At the DFT (r2SCAN) level, Zn4Pt3 (space group R-3m) shows a D(EF) with spin-orbit interaction of 0.34 per eV per atom and an atomisation energy per atom including spin-orbit effects of 3.54 eV/atom.

At the DFT (r2SCAN) level, CaNi4Ge (space group Cmmm) shows an EFG tensor eigenvalue Vzz for Ca of 3.09 ×10²¹ V/m², a quadrupole asymmetry parameter for calcium of 0.54, a modulus of the calcium nuclear quadrupole coupling e²Qq/h of 3.05 MHz, a highest NQR transition frequency for Ca of 0.634 MHz, an EFG tensor eigenvalue Vzz for Ge of 7.31 ×10²¹ V/m² and a quadrupole asymmetry parameter for germanium of 0.34.